{"compound": "CdHgS2", "space_group": "R-3m", "system": "(10-10) surface, 7.1 Å film", "method": "DFT-HSE06", "ionization energy [eV]": 5.7}
{"compound": "CaCo2B2N", "space_group": "I4/mmm", "method": "DFT-HSE06", "remark": "doubtful: it includes the strain energy of another functional's geometry", "energy of formation [eV/atom]": -0.4}
{"compound": "HfGe", "space_group": "Cmcm", "method": "DFT (LDA)", "density of states within about 0.2 eV of the Fermi level [states/eV per atom]": 0.343, "mean Fermi velocity [10⁵ m/s]": 4.496}
{"compound": "HfNb3V2N6", "space_group": "P3m1", "system": "substitutional titanium impurity at the hafnium site, on 1 of 4 sublattice sites", "method": "DFT-r2SCAN", "lattice constant a [Å]": 2.928, "lattice constant c [Å]": 16.22, "mean distance from the doped site to its 6 nearest neighbours [Å]": 2.182, "change in volume per atom [%]": -0.845}
{"compound": "TiSi", "space_group": "Cmmm", "system": "(100) surface, 5.4 Å film", "method": "r2SCAN+rVV10", "remark": "doubtful: it includes the strain energy of another functional's geometry", "surface energy [J/m2]": 1.9}
{"compound": "Np2Pt2In", "space_group": "P4/mbm", "method": "DFT (LDA)", "remark": "not the ground state", "density of states within about 0.4 eV of the Fermi level [states/eV per atom]": 2.852, "spin polarisation near the Fermi level [%]": 75.91, "largest spin moment on one atom [μB]": 3.417}
{"compound": "MgZrZnSn", "space_group": "P-1", "method": "DFT-r2SCAN", "elastic Debye temperature [K]": 365.8}
{"compound": "CuSe2", "space_group": "P6_3/mmc", "system": "(0001) face, slab thickness = 9.7 Å", "method": "DFT-HSE06", "remark": "doubtful: it includes the strain energy of another functional's geometry", "surface energy [J/m2]": 0.9}
{"compound": "InSnGaTe3", "space_group": "Fmm2", "method": "DFT-r2SCAN", "volume [Å³/atom]": 29}
{"compound": "Fe4PtPd", "space_group": "F-43m", "method": "DFT-PBEsol", "lattice constant a [Å]": 6.655}
{"compound": "FrK2H3", "space_group": "P-3m1", "method": "HSE03", "calculated band gap [eV]": 3.1}
{"compound": "Mn2Sn3O8", "space_group": "C2/m", "system": "(100) surface, 10.0 Å film", "method": "DFT-PBEsol", "net moment [μB/atom]": 0.8}
{"compound": "HfSc2Pt2Ag3", "space_group": "Amm2", "method": "rev-vdW-DF2", "density of states within about 0.4 eV of the Fermi level [states/eV per atom]": 0.586}
{"compound": "NbPt6Ni2", "system": "(100) slab, roughly 11 angstroms thick, using the ordered phase's crystallographic axes, outermost platinum atoms replaced by palladium", "method": "optB88-vdW", "work function [eV]": 4.9}
{"compound": "KZnP", "space_group": "P6_3/mmc", "method": "DFT-HSE06", "calculated widest gap near the Fermi level [eV]": 1.657, "calculated gap between filled and empty levels [eV]": 1.657}
{"compound": "NiAg2Al5", "space_group": "R3m", "system": "(11-20) face, slab thickness = 7.1 Å", "method": "DFT-PBEsol", "distance between the film's outermost nuclei [Å]": 5.790, "shortest distance between two atoms [Å]": 2.295}
{"compound": "Ba3LaAg4", "space_group": "P4/mmm", "system": "(110) face, slab thickness = 11.1 Å", "method": "MACE-MPA-0 (machine-learned potential)", "surface energy [J/m2]": 0.4}
{"compound": "GeS2", "space_group": "P4_2/nmc", "system": "substitutional copper impurity at the germanium site, on 1 of 8 sublattice sites", "method": "DFT (LDA)", "remark": "doubtful", "net spin moment of the cell [μB]": 0.000, "largest spin moment on one atom [μB]": 0.000}
{"compound": "MgHfZn2", "space_group": "Fm-3m", "system": "substitutional gold impurity at the zinc site, on 1 of 16 sublattice sites", "method": "DFT-HSE06", "substitution energy [eV]": -1.1}
{"compound": "Hf3Ti2VN6", "space_group": "P3m1", "method": "DFT-r2SCAN", "lattice constant a [Å]": 3.096, "lattice constant c [Å]": 15.07}
{"compound": "rocksalt CdS", "system": "substitutional iron impurity at the cadmium site, on 1 of 27 sublattice sites", "method": "SevenNet-l3i5 (machine-learned potential)", "substitution energy [eV]": 1.2}
{"compound": "Ag2Cu4Al", "space_group": "R3m", "system": "(11-20) face, slab thickness = 6.8 Å", "method": "r2SCAN+D3(BJ)-ATM", "work function [eV]": 4.3}
{"compound": "Au4ZnGe", "space_group": "Fddd", "method": "DFT-PBEsol", "lattice constant a [Å]": 6.265, "lattice constant b [Å]": 9.049, "lattice constant c [Å]": 14.69, "density [g/cm³]": 14.77, "mean distance to the nearest neighbour [Å]": 2.669, "shortest distance between two atoms [Å]": 2.667}
{"compound": "Ca3Cu8Ga3", "space_group": "P-1", "system": "neutral Ca vacancy (4-fold site), 28-atom cell", "method": "MS-PBEl", "density of states within about 0.4 eV of the Fermi level [states/eV per atom]": 0.408}
{"compound": "Pb3CdSn2S6", "space_group": "P-1", "method": "DFT-HSE06", "calculated widest gap near the Fermi level [eV]": 0.678, "calculated gap between filled and empty levels [eV]": 0.678}
{"compound": "Pd5Zn6", "space_group": "C2/m", "method": "rev-vdW-DF2", "density of states within about 0.4 eV of the Fermi level [states/eV per atom]": 0.313}
{"compound": "Sr2ZnSeO6", "space_group": "Fm-3m", "method": "HSEsol", "volume [Å³/atom]": 11}
{"compound": "A15 Nb3Al", "system": "substitutional antimony impurity at the aluminum site, on 1 of 8 sublattice sites", "method": "DFT-HSE06", "density of states within about 0.4 eV of the Fermi level [states/eV per atom]": 0.913}
{"compound": "RbSn2Cl5", "space_group": "I4/mcm", "system": "substitutional gallium impurity at the tin site, 25% Ga substitution", "method": "r2SCANh", "remark": "doubtful", "calculated widest gap near the Fermi level [eV]": 1.939}
{"compound": "Mn2CoSb", "space_group": "F-43m", "system": "neutral cobalt-on-manganese antisite (next to 4 Mn and 4 Sb), 32-atom supercell", "method": "r2SCAN+rVV10", "remark": "doubtful: the run may have ended in a false, metastable or unconverged electronic or spin state", "density of states within about 0.4 eV of the Fermi level [states/eV per atom]": 0.702, "spin polarisation near the Fermi level [%]": -55.88, "net spin moment of the cell [μB]": 69.2, "largest spin moment on one atom [μB]": 3.807}
{"compound": "SmPdP", "space_group": "P6_3/mmc", "method": "DFT-r2SCAN", "net moment [μB/atom]": 1.8}
{"compound": "BaRhCoSn2", "space_group": "P4/nmm", "method": "DFT-PBEsol", "density of states within about 0.4 eV of the Fermi level [states/eV per atom]": 0.868}